We ran r²SCAN on hexagonal Hf-Pt-Al compound Hf$_6$PtAl$_2$ (P$\bar{6}$2m, no. 189) and found that its formation energy is -0.53 eV per atom.

We ran HSE06 on AlB4NP4 (R3m) (at 10 GPa) and found that its density of states within about 0.2 eV of the Fermi level is 0.141 states/eV per atom.

We ran PET-OMat-S (machine-learned potential) on rhombohedral V$_5$C$_4$N (R$\bar{3}$m, no. 166) and found that its lowest optical phonon at the zone centre (negative if imaginary) is 103.5 cm⁻¹.

When orthorhombic Pt-Cu-Zn compound Pt$_2$CuZn (Pmmm, no. 47) is calculated with HSE06, the computed band gap is 0.00 eV.

When tetragonal BaCdBiCl (barium cadmium bismuth chloride) (P4/nmm, no. 129) is calculated with HSE06 (remark: doubtful: it includes the strain energy of another functional's geometry), the formation energy is -1.35 eV per atom.

We ran PBEsol+D3(BJ) on monoclinic Ga$_8$Te$_5$Se$_3$ (Pm, no. 6) (Pm order with 36% unlike pairs) and found that its computed band gap is 0.55 eV.

When SnBrI (Pnma) (on the lattice of SnClI) is calculated with HSE06, the computed smallest direct gap is 2.949 eV and the hole mass (harmonic mean over directions) is 0.453 m_e.

We ran SOGGA11 on tetragonal Lu$_2$AsBi (P4/nmm, no. 129) and found that its volume is 31.2 Å³ per atom.

When rhombohedral Fe-Cu-Au compound FeCu$_2$Au (R$\bar{3}$m, no. 166) (on the lattice of FePd2Au) is calculated with PBEsol, the magnetic moment is 0.73 μB per atom.

We ran PBEsol+DMFT on beta-cobalt metal (-3% uniaxial strain along [001], other dimensions held) and found that its largest lasting moment of a d shell in the paramagnet is 0.597 μB, its largest instantaneous moment of a d shell is 1.568 μB and its mass enhancement of the quasiparticles is 1.980.

When monoclinic WMo$_2$S$_3$Se$_3$ (Cm, no. 8) is calculated with GFN1-xTB (tight binding) (remark: doubtful: it relaxed to a cell whose proportions differ from the given one's by over 8%), the hole mass (harmonic mean over directions) is 0.989 m_e.

When rhombohedral Ir-Co compound Ir$_4$Co (R$\bar{3}$m, no. 166) is calculated with PBEsol, the magnetic moment is 0.33 μB per atom.

We ran PBEsol on LuZrSbO6 (P312) (remark: without LO-TO splitting) and found that its highest zone-center phonon is 655 cm⁻¹.

We ran LDA on trigonal U-Re-Os-Al compound U$_4$ReOsAl$_6$ (P$\bar{3}$m1, no. 164) and found that its volume is 17.1 Å³ per atom.

When FeSnPb (Ima2) (spins ferromagnetic) is calculated with BLYP, the density of states within about 0.4 eV of the Fermi level is 0.768 states/eV per atom, the spin polarisation near the Fermi level is -33.64 % and the largest spin moment on one atom is 2.339 μB.

When In3CuAl3Ge2 (P-62m) is calculated with MACE-MPA-0 (machine-learned potential), the formation energy is 0.06 eV per atom.

We ran PBEsol on orthorhombic Nb-Ag compound NbAg$_2$ (Immm, no. 71) and found that its lowest optical phonon at the zone centre (negative if imaginary) is 90.59 cm⁻¹.

When trigonal PbHgZn$_2$Te$_4$ (lead mercury zinc telluride) (P3m1, no. 156) is calculated with HSE06, the volume is 34.6 Å³ per atom.

We ran rev-vdW-DF2 on monoclinic Mo$_2$WTe$_6$ (molybdenum tungsten telluride) (C2/m, no. 12) and found that its formation energy is -0.04 eV per atom.

When CsNaZnS2 (C2/c) (+1.5% uniaxial strain along [100]) is calculated with HSE06, the lattice constant a is 7.970 Å, the lattice constant b is 12.12 Å, the lattice constant c is 6.477 Å, the density is 3.536 g/cm³, the mean distance to the nearest neighbour is 2.682 Å and the shortest distance from S to its first shell of neighbours is 2.375 Å.

We ran TASK on monoclinic C$_6$H$_8$N$_2$ (P2$_1$/c, no. 14) and found that its hole mass (harmonic mean over directions) is 1.877 m_e.

We ran LDA on cubic Mn-Sn compound Mn$_3$Sn (Pm$\bar{3}$n, no. 223) (on the lattice of V3Sn) and found that its magnetic moment is 1.17 μB per atom.

When monoclinic V$_2$GaO$_6$ (vanadium gallium oxide) (C2/m, no. 12) is calculated with SevenNet-l3i5 (machine-learned potential), the volume is 11.0 Å³ per atom.

We ran PBEsol on RbLaS2 (R-3m) and found that its bulk modulus is 41 GPa.